DFT results

Br adsorbed on clean Al(110), coverage 4.4 nm⁻², removal of one surface atom as AlBr(g), A = 0.90 nm² per surface cell
functional: RPBE//r²SCAN+rVV10
remark: not checked against measurements; an upper bound
lowest removal energy found among the sites, with any ligands supplied by the surface: 1.58 eV

surface of amorphous HfO2, initially clean, on which O atoms at an areal density of 2.5 nm⁻² have each been replaced with 2 Cl, removal of one surface atom as HfCl4(g), A = 1.20 nm² per surface cell
functional: r²SCAN+rVV10
remark: not checked against measurements; a rebuilt layer, which a real surface needn't reach; an upper bound; one patch of a glass that a learned potential made
lowest removal energy found among the sites, with any ligands supplied by the surface: 5.76 eV